We ran r2SCAN meta-GGA on the (10-14) surface of Ba8La15ScO32 (space group R-3m) (remark: perhaps lowered by a distortion) and found that its surface energy per unit area is 0.87 J/m².
When the (110) surface of Zr3S (space group P4_2/n) is calculated with r2SCAN+rVV10, the electron work function is 3.25 eV.
When Mn2Fe3Al4 (space group C2/m) is calculated with r2SCAN meta-GGA, the atomic volume is 12.9 Å^3/atom.
When Mg3Ir4Sn (space group Pmmm) is calculated with r2SCAN meta-GGA, the modulus of rigidity (G) is 95 GPa and the E is 241 GPa.
When RbSbTe2 (space group R-3m) is calculated with r2SCAN+rVV10, the modulus of rigidity (G) is 17 GPa and the E is 44 GPa.
We ran r2SCAN+rVV10 on BiCuP2S6 (space group R-3) and found that its bulk elastic modulus is 29 GPa.
When Sr3LaMg8(PO4)8 (space group P3) is calculated with PBE0, the calculated Eg^dir is 2.48 eV, the density is 3.10 g cm⁻³ and the decomposition energy ΔEd (compound minus competing phases) is 58 meV per atom.
When the (001) surface of UMn4Al8 (space group I4/mmm) is calculated with r2SCAN meta-GGA, the surface energy per unit area is 2.04 J/m².